Formula; Case; Functional; Remark; IR intensity per cell with the field normal to the surface [km/mol]
Si(100)-(2×1) with the dangling bond of each dimer atom saturated by H; "band of the Si-N stretch of N bonded to two C and Si (mixed with the motion of the slab's own bonds; one mode per cell) at the reacting site after the step Si-H* + Hf(NEtMe)4 → Si-NEtMe* + HfH(NEtMe)3, A_cell = 1.2 nm²"; rev-vdW-DF2; "not checked against measurements; the product may have lower forms"; 6.5
amorphous SiO2 with 4.1 OH/nm²; band of the umbrella of CH3 bonded to Si (2 modes per cell) at the reacting site after the step O-H* + SiMe3(NMe2) → O-SiMe2(NMe2)* + CH4, A_cell = 1.5 nm²; r²SCAN+rVV10; "not checked against measurements; one small patch, and a learned potential made the glass; noisy force constants; the product may have lower forms"; 2.2